DFT results

* layered hexagonal phase of AlN containing calcium at 16.7% and titanium at 16.7% of the cation sites, constrained to stay flat, Al$_{32}$Ca$_8$Ti$_8$N$_{48}$ SQS supercell, one configuration, coherent with wurtzite (0001) at -1% biaxial strain: r2SCAN meta-GGA (remark: not checked against measurements) ΔE relative to the wurtzite film 412.0 meV per formula unit
* layered hexagonal (held flat) ZnO with Ca on 8.33% of the cation sites, clamped to the wurtzite phase's (0001) plane at +3% biaxial strain, one quasi-random Zn44Ca4O48 cell: r2SCAN meta-GGA (remark: not checked against measurements) ΔE relative to the wurtzite film 98.0 meV per formula unit
* layered hexagonal phase of AlN containing zinc at 16.7% and hafnium at 16.7% of the cation sites, constrained to stay flat, Al$_{32}$Zn$_8$Hf$_8$N$_{48}$ SQS supercell, one configuration, coherent with wurtzite (0001) at +2% biaxial strain: r2SCAN+rVV10 (remark: not checked against measurements) ΔE relative to the wurtzite film 198.5 meV per formula unit
* layered hexagonal (held flat) GaN with Lu on 33.3% of the cation sites, clamped to the wurtzite phase's (0001) plane at -1% biaxial strain, one quasi-random Ga32Lu16N48 cell: DFT-LDA (remark: not checked against measurements) ΔE relative to the wurtzite film 394.3 meV per formula unit
* layered hexagonal phase of AlN containing calcium at 8.33% and titanium at 8.33% of the cation sites, constrained to stay flat, Al$_{40}$Ca$_4$Ti$_4$N$_{48}$ SQS supercell, one configuration, coherent with wurtzite (0001) at -2% biaxial strain: DFT-LDA (remark: not checked against measurements) ΔE relative to the wurtzite film 486.5 meV per formula unit
* layered hexagonal phase of GaN containing calcium at 8.33% and silicon at 8.33% of the cation sites, constrained to stay flat, Ga$_{40}$Ca$_4$Si$_4$N$_{48}$ SQS supercell, one configuration, coherent with wurtzite (0001) at 0% biaxial strain: r2SCAN+rVV10 (remark: not checked against measurements) ΔE relative to the wurtzite film 547.3 meV per formula unit
* layered hexagonal phase of AlN containing magnesium at 16.7% and silicon at 16.7% of the cation sites, constrained to stay flat, Al$_{32}$Mg$_8$Si$_8$N$_{48}$ SQS supercell, one configuration, coherent with wurtzite (0001) at -1% biaxial strain: DFT-LDA (remark: not checked against measurements) ΔE relative to the wurtzite film 476.1 meV per formula unit
* layered hexagonal phase of AlN containing calcium at 16.7% and zirconium at 16.7% of the cation sites, constrained to stay flat, Al$_{32}$Ca$_8$Zr$_8$N$_{48}$ SQS supercell, one configuration, coherent with wurtzite (0001) at -1% biaxial strain: DFT (PBEsol) (remark: not checked against measurements) ΔE relative to the wurtzite film 321.7 meV per formula unit
* Al$_{0.75}$Sc$_{0.25}$N:Zr with compensating cation vacancies, layered hexagonal with the layers fixed flat, cation-site fractions 6.25% Zr and 2.08% vacant, Al$_{32}$Sc$_{12}$Zr$_3$N$_{48}$ SQS supercell, one configuration, coherent with wurtzite (0001) at +1% biaxial strain: HSE06 on r2SCAN+rVV10 geometries (remark: not checked against measurements) ΔE relative to the wurtzite film 146.2 meV per formula unit
* layered hexagonal phase of GaN containing calcium at 16.7% and silicon at 16.7% of the cation sites, constrained to stay flat, Ga$_{32}$Ca$_8$Si$_8$N$_{48}$ SQS supercell, one configuration, coherent with wurtzite (0001) at -2% biaxial strain: DFT (PBEsol) (remark: not checked against measurements) ΔE relative to the wurtzite film 503.3 meV per formula unit
* h-BN-like Al$_{0.67}$Sc$_{0.33}$N with 16.7% Y substitution on the cation sublattice, layers constrained to be planar, Al$_{24}$Sc$_{16}$Y$_8$N$_{48}$ SQS supercell, one configuration, coherent with wurtzite (0001) at +2% biaxial strain: r2SCAN meta-GGA (remark: not checked against measurements) ΔE relative to the wurtzite film 106.5 meV per formula unit
* Al$_{0.75}$Sc$_{0.25}$N:Hf with compensating cation vacancies, layered hexagonal with the layers fixed flat, cation-site fractions 6.25% Hf and 2.08% vacant, Al$_{32}$Sc$_{12}$Hf$_3$N$_{48}$ SQS supercell, one configuration, coherent with wurtzite (0001) at +2% biaxial strain: r2SCAN+rVV10 (remark: not checked against measurements) ΔE relative to the wurtzite film 98.3 meV per formula unit
* layered hexagonal (held flat) AlN with Zn on 16.7% of the cation sites and Si on 16.7% of the cation sites, clamped to the wurtzite phase's (0001) plane at 0% biaxial strain, one quasi-random Al32Zn8Si8N48 cell: DFT (PBEsol) (remark: not checked against measurements) ΔE relative to the wurtzite film 470.1 meV per formula unit